## AlGe3O8 in Immm
r2SCAN, from the Fermi surface results
average plasma frequency: 1.95 eV

## MgTeS3 in P63
r2SCAN+rVV10 results
B0: 30 GPa

## cubic GeS in Fm-3m
r2SCAN results
shear modulus: 54 GPa
Young's modulus: 128 GPa

## AgAu4I4Cl in I2_12_12_1
HSEsol results
net magnetic moment μ: 0.00 μB per atom

## Hf3C2Cl2 in R-3m
r2SCAN results
enthalpy of formation: -1.52 eV per atom

## Ba3SrBi3 in R3c
r2SCAN+rVV10 results
enthalpy of formation: -1.14 eV per atom

## ScSbO4 in Pmmm
r2SCAN results
net magnetic moment μ: 0.00 μB per atom

## K3TaNb2B6O18 (010) surface in Pc
r2SCAN results
surface energy: 0.39 J/m2

## Ge2N2Te in Cmc2_1
r2SCAN results
net magnetic moment μ: 0.00 μB per atom

## Cr5O12 in P21/c, temperature: 300
r2SCAN+U results
r2SCAN+U BTE 4ph share of heat-carrying phonon scattering at T = 300 K: 25.0 %
thermal-conductivity-weighted median phonon mean free path Λ50 at 300 K (Boltzmann transport, r2SCAN with Hubbard U): 4.2 nm

## LiAl3N2O2F12 in R-3m
HSE06 results
computed direct band gap: 4.60 eV

## La2ThO in P4/nmm
r2SCAN+rVV10 results
atomic volume: 25.4 Å³/atom

## Sr5Cu6O14 in P-1
r2SCAN+U results
net magnetic moment μ: 0.00 μB per atom

## LaY2Si6N11 (111) surface in P4bm
r2SCAN results
surface energy: 1.77 J/m2

## Cd4AsI5 in P3m1
r2SCAN+rVV10 results
net magnetic moment μ: 0.00 μB per atom

## Cs2CuNbTe4 in Fddd
r2SCAN results
highest principal lattice thermal conductivity (LTC) at 300 K from an r2SCAN phonon BTE calculation: 0.79 W m-1 K-1